TaW₃S₄Te₄ in Pm
functional: r2SCAN+D3(BJ)
D_calc: 8.535 g/cm³
nearest-neighbor distance averaged over all atoms: 2.523 angstrom
a-axis lattice constant: 5.836 angstrom
unit-cell parameter b: 3.357 angstrom
length of lattice vector c: 13.62 angstrom
angle β between the conventional lattice vectors a and c: 90.29 deg

In₄AlP₂Sb₃ in C2
functional: PET-OMat-S (machine-learned potential)
volume: 25 Å3/atom

C₂₀H₁₈ in C2
functional: SevenNet-0+D3(BJ) (machine-learned potential)
heat of formation: -0.1 eV per atom

Ca2TiRh3 in R-3m
functional: DFT (PBEsol)
volume: 18 Å3/atom

L12 Ni₃Au
functional: EAM (force field)
volume: 12 Å3/atom

WAs in Pnma
functional: r2SCAN meta-GGA
volume: 16 Å3/atom

Ti₂SnN in P6₃/mmc, -1% biaxial strain parallel to (0001)
functional: N12
volume: 14 Å3/atom

Au7Pb in Fm-3m
functional: DFT (PBEsol)
c11: 151.5 GPa
c12: 136.9 GPa
c44: 20.19 GPa

Mg2Mo4NiRh5 in I4/mmm, +2% biaxial strain in the (001) plane
functional: PET-OMat-S (machine-learned potential)
strain energy: 9.278 meV atom⁻¹
mean in-plane stress σ∥ (positive = tensile): 4.934 GPa

C4H5NO4S in P-1, +1% biaxial strain in the (100) plane
functional: r2SCAN+D3(BJ)
remark: doubtful
electron band mass: 2.75 m0

Sn₂Ge₅Si in Pmm2
functional: PET-OMat-S (machine-learned potential)
heat of formation: 0.1 eV per atom

FeNiB₂ in Imma
functional: MACE-MPA-0 (machine-learned potential)
heat of formation: -0.3 eV per atom